First-principles data

1. AlN (aluminum nitride), cadmium on the aluminum site, defect charge -1, conc. 1E20 cm-3, w/o free-carrier scattering, directional avg.: PBEsol (partly with r2SCAN force constants) + T-matrix and Boltzmann transport (remark: the same calculation in r2SCAN missed its lab check on dopants that give free carriers; the defect's scattering is probably a little low; from a small supercell, whose images affect the defect strongly) κ_ph at T = 200 K 160 W m⁻¹ K⁻¹, κ_ph at T = 400 K 97.6 W m⁻¹ K⁻¹, κ_ph at T = 600 K 70.7 W m⁻¹ K⁻¹
2. C (space group Fd-3m), Na on C's site, neutral, 3 unpaired electrons, 1e20 defects/cm³: r2SCAN + T-matrix and Boltzmann transport (remark: this method missed its lab check; leaves out scattering by the defect's spin or reorientation; rough, as a distortion around the defect is nearly unstable) κ_ph at T = 200 K 608 W m⁻¹ K⁻¹, κ_ph at T = 400 K 482 W m⁻¹ K⁻¹, κ_ph at T = 600 K 416 W m⁻¹ K⁻¹
3. GaN (gallium(III) nitride), lanthanum on the gallium site, isotropic average, with 1e20 neutral defects per cm³: HSE06 (partly with r2SCAN force constants) + T-matrix and Boltzmann transport (remark: the same calculation in r2SCAN missed its lab check; from a small supercell, whose images affect the defect strongly) κ_ph at T = 200 K 124 W m⁻¹ K⁻¹, κ_ph at T = 400 K 75.6 W m⁻¹ K⁻¹, κ_ph at T = 600 K 56.4 W m⁻¹ K⁻¹
4. 4H-silicon carbide, 4H polytype, directionally averaged: HSE06 (partly with r2SCAN force constants) + Boltzmann transport (3- and 4-phonon and isotope scattering) (remark: not checked against measurements) κ_ph at T = 200 K 1010 W m⁻¹ K⁻¹, κ_ph at T = 300 K 472 W m⁻¹ K⁻¹, κ_ph at T = 400 K 298 W m⁻¹ K⁻¹, κ_ph at T = 600 K 172 W m⁻¹ K⁻¹ [measured: thermal conductivity 5 W/(cm K), or 500 W/(m K) (4H)]
5. α-aluminum oxide (space group R-3c), phosphorus on the aluminum site, defect charge +2, conc. 1E20 cm-3, w/o free-carrier scattering, directional avg.: r2SCAN + T-matrix and Boltzmann transport (remark: this method missed its lab check on dopants that give free carriers; the defect's scattering is probably a little low) κ_ph at T = 200 K 64.5 W m⁻¹ K⁻¹, κ_ph at T = 400 K 24.8 W m⁻¹ K⁻¹, κ_ph at T = 600 K 16.2 W m⁻¹ K⁻¹
6. zinc-blende AlAs (space group F-43m), Mo on Al's site, charge +1, 2 unpaired electrons, no free-carrier scattering, 1e20 defects/cm³: r2SCAN + T-matrix and Boltzmann transport (remark: this method missed its lab check on dopants that give free carriers; the defect's scattering is probably a little low; leaves out scattering by the defect's spin or reorientation) κ_ph at T = 200 K 56.4 W m⁻¹ K⁻¹, κ_ph at T = 400 K 32.7 W m⁻¹ K⁻¹, κ_ph at T = 600 K 23.4 W m⁻¹ K⁻¹
7. beta-gallium(III) oxide (space group C2/m), aluminum on the gallium site, neutral defect on the tetrahedral Ga site, concentration 1 × 10²⁰ cm⁻³, directionally averaged: r2SCAN + T-matrix and Boltzmann transport (remark: this method missed its lab check) κ_ph at T = 200 K 29.6 W m⁻¹ K⁻¹, κ_ph at T = 400 K 12.9 W m⁻¹ K⁻¹, κ_ph at T = 600 K 8.40 W m⁻¹ K⁻¹
8. beta-silicon nitride, manganese on the silicon site, 1 × 10^20 defects per cm^3, each with charge -2 and 5 unpaired electrons, no scattering by free carriers, mean over crystal directions: r2SCAN + T-matrix and Boltzmann transport (remark: this method missed its lab check on dopants that give free carriers; the defect's scattering is probably a little low; leaves out scattering by the defect's spin or reorientation; may not be converged in the phonon mesh; this method makes the pure crystal's conductivity far too high) κ_ph at T = 200 K 105 W m⁻¹ K⁻¹, κ_ph at T = 400 K 58.6 W m⁻¹ K⁻¹, κ_ph at T = 600 K 43.0 W m⁻¹ K⁻¹
9. bixbyite indium(III) oxide, vacancy on the In sublattice, 1 × 10²⁰ cm⁻³ defects in the -3 charge state on C2 indium sites, excluding phonon scattering by free carriers: HSE06 (partly with r2SCAN force constants) + T-matrix and Boltzmann transport (remark: the same calculation in r2SCAN missed its lab check on dopants that give free carriers; the defect's scattering is probably a little low; the change in the bonds probably reaches beyond the atoms calculated; a lower structure may have been missed; this charge state may not be the stable one) κ_ph at T = 200 K 14.8 W m⁻¹ K⁻¹, κ_ph at T = 400 K 7.68 W m⁻¹ K⁻¹, κ_ph at T = 600 K 5.48 W m⁻¹ K⁻¹
10. ZnInGaO4 (indium gallium zinc oxide) (space group R3m), arsenic on the indium site, ordered structural model, uncharged defects at 1 × 10²⁶ m⁻³, orientation-averaged: PBEsol (partly with r2SCAN force constants) + T-matrix and Boltzmann transport (remark: the same calculation in r2SCAN missed its lab check; the real, disordered material conducts heat much less well) κ_ph at T = 200 K 31.0 W m⁻¹ K⁻¹, κ_ph at T = 400 K 14.0 W m⁻¹ K⁻¹, κ_ph at T = 600 K 9.04 W m⁻¹ K⁻¹
11. cubic BAs (space group F-43m), Y on B's site, neutral, Y relaxed off the site, like an interstitial beside a vacancy, 1e20 defects/cm³: HSE06 (partly with r2SCAN force constants) + T-matrix and Boltzmann transport (remark: the same calculation in r2SCAN missed its lab check; from a small supercell, whose images affect the defect strongly) κ_ph at T = 200 K 131 W m⁻¹ K⁻¹, κ_ph at T = 400 K 82.2 W m⁻¹ K⁻¹, κ_ph at T = 600 K 66.7 W m⁻¹ K⁻¹
12. GaP (gallium(III) phosphide), tungsten on the gallium site, net charge -1 per defect, number density 1 x 10^20/cm^3, scattering by free charge carriers excluded: PBEsol (partly with r2SCAN force constants) + T-matrix and Boltzmann transport (remark: the same calculation in r2SCAN missed its lab check on dopants that give free carriers; the defect's scattering is probably a little low; from a small supercell, whose images affect the defect strongly) κ_ph at T = 200 K 51.5 W m⁻¹ K⁻¹, κ_ph at T = 400 K 29.0 W m⁻¹ K⁻¹, κ_ph at T = 600 K 20.6 W m⁻¹ K⁻¹
13. zinc-blende Ge0.5Si0.5, magnesium on the germanium site, 1×10²⁰ neutral defects per cm³, each with 2 unpaired electrons, host modeled as ordered: r2SCAN + T-matrix and Boltzmann transport (remark: this method missed its lab check; leaves out scattering by the defect's spin or reorientation; the change in the bonds probably reaches beyond the atoms calculated; rough, as its electronic state depends on the k-points; the real, disordered material conducts heat much less well; sensitive to a small gap between the defect's levels) κ_ph at T = 200 K 58.1 W m⁻¹ K⁻¹, κ_ph at T = 400 K 35.7 W m⁻¹ K⁻¹, κ_ph at T = 600 K 27.5 W m⁻¹ K⁻¹
14. rutile stannic oxide (space group P42/mnm), iron on the tin site, 1 × 10^20 defects per cm^3, each with charge +1 and 3 unpaired electrons, no scattering by free carriers, mean over crystal directions: r2SCAN + T-matrix and Boltzmann transport (remark: this method missed its lab check on dopants that give free carriers; the defect's scattering is probably a little low; leaves out scattering by the defect's spin or reorientation; the change in the bonds probably reaches beyond the atoms calculated) κ_ph at T = 200 K 57.9 W m⁻¹ K⁻¹, κ_ph at T = 400 K 28.1 W m⁻¹ K⁻¹, κ_ph at T = 600 K 18.7 W m⁻¹ K⁻¹
15. BN (boron nitride) (space group F-43m), titanium on the boron site, net charge +1 per defect, number density 1 x 10^20/cm^3, scattering by free charge carriers excluded: PBEsol (partly with r2SCAN force constants) + T-matrix and Boltzmann transport (remark: the same calculation in r2SCAN missed its lab check on dopants that give free carriers; the defect's scattering is probably a little low; from a small supercell, whose images affect the defect strongly) κ_ph at T = 200 K 484 W m⁻¹ K⁻¹, κ_ph at T = 400 K 297 W m⁻¹ K⁻¹, κ_ph at T = 600 K 254 W m⁻¹ K⁻¹
16. ZnO (zinc(II) oxide), gallium on the zinc site, defect charge +1, conc. 1E20 cm-3, w/o free-carrier scattering, directional avg.: PBEsol (partly with r2SCAN force constants) + T-matrix and Boltzmann transport (remark: the same calculation in r2SCAN missed its lab check on dopants that give free carriers; the defect's scattering is probably a little low) κ_ph at T = 200 K 70.5 W m⁻¹ K⁻¹, κ_ph at T = 400 K 30.0 W m⁻¹ K⁻¹, κ_ph at T = 600 K 18.0 W m⁻¹ K⁻¹
17. B3 aluminium phosphide, yttrium on the aluminum site, N_defect = 1E+20 cm-3, zero defect charge: PBEsol (partly with r2SCAN force constants) + T-matrix and Boltzmann transport (remark: the same calculation in r2SCAN missed its lab check; from a small supercell, whose images affect the defect strongly) κ_ph at T = 200 K 49.7 W m⁻¹ K⁻¹, κ_ph at T = 400 K 28.3 W m⁻¹ K⁻¹, κ_ph at T = 600 K 19.9 W m⁻¹ K⁻¹
18. GaAs (gallium(III) arsenide), fluorine on the arsenic site, 1×10²⁰ cm⁻³ neutral defects, fluorine relaxed off-site into a vacancy–interstitial-like configuration: r2SCAN + T-matrix and Boltzmann transport (remark: this method missed its lab check) κ_ph at T = 200 K 26.0 W m⁻¹ K⁻¹, κ_ph at T = 400 K 16.0 W m⁻¹ K⁻¹, κ_ph at T = 600 K 11.8 W m⁻¹ K⁻¹
19. wurtzite beryllia (space group P63mc), chromium on the beryllium site, 1 × 10^20 defects per cm^3, each with charge -1 and 5 unpaired electrons, no scattering by free carriers, mean over crystal directions: PBEsol (partly with r2SCAN force constants) + T-matrix and Boltzmann transport (remark: the same calculation in r2SCAN missed its lab check on dopants that give free carriers; the defect's scattering is probably a little low; leaves out scattering by the defect's spin or reorientation) κ_ph at T = 200 K 208 W m⁻¹ K⁻¹, κ_ph at T = 400 K 128 W m⁻¹ K⁻¹, κ_ph at T = 600 K 92.9 W m⁻¹ K⁻¹
20. diamond cubic Si (space group Fd-3m), Ta on Si's site, neutral, 1 unpaired electron, 1e20 defects/cm³: HSE06 (partly with r2SCAN force constants) + T-matrix and Boltzmann transport (remark: the same calculation in r2SCAN missed its lab check; leaves out scattering by the defect's spin or reorientation; rough, as its electronic state depends on the k-points) κ_ph at T = 200 K 68.3 W m⁻¹ K⁻¹, κ_ph at T = 400 K 43.9 W m⁻¹ K⁻¹, κ_ph at T = 600 K 33.2 W m⁻¹ K⁻¹